DFT results

Crystal; Space group; Case; Method; DOS within ~0.2 eV of EF [states/eV per atom]
Ni₃Hf₃Ge₂Si; P-62m; +1.2% biaxial strain parallel to (10-10); MS-B86bl; 0.472